Calculations on a 2D sheet of monoclinic manganese tin sulfide MnSnS4 (#10) (3 layers) with rVV10 yield a D(E) averaged from about 0.2 eV below to about 0.2 eV above E_F of 0.159 states/eV per atom, a spin polarization ratio near the Fermi energy of 0.56 % and a largest on-site spin moment of 2.860 μB.
Calculations on the (001) orthorhombic Sc5Si2Te2 surface (#64) (10.8 Å film) with hybrid DFT (HSE06) yield a D(E) averaged from about 0.2 eV below to about 0.2 eV above E_F of 0.633 states/eV per atom.
Calculations on a neutral germanium-site vacancy (VGe) (site 4 of 11) in orthorhombic ordered Sn0.0625Ge0.9375 (#38) (32-atom cell) with hybrid DFT (HSE06) yield a calculated electronic gap between occupied and empty levels of 0.000 eV.
With r2SCAN+SOC, we obtain for the (100) surface of BeCdSe2 (Pmn21) (7.8 Å film) a calculated band-gap energy of 2.6 eV.
With optPBE-vdW, we obtain for the (010) orthorhombic BaAu2GeTe4 surface (#23) (7.9 Å film) (remark: doubtful: it includes the strain energy of another functional's geometry) a specific surface energy of 0.2 J/m².
With DFT (PBEsol), we obtain for orthorhombic ordered In0.75Ga0.25As0.25P0.25Sb0.5 (#38) a volume of 29 Å^3/atom.
Calculations on tungsten on the tantalum site (WTa) in rhombohedral hafnium tantalum niobium carbide HfTa2Nb2C5 (#166) (1 in 8) with hybrid DFT (HSE06) yield a ΔE_sub of 2.0 eV.
With DFT (PBEsol), we obtain for the (110) triclinic RbSnCl2I surface (#2) (18.4 Å film) an ionization energy of 5.9 eV.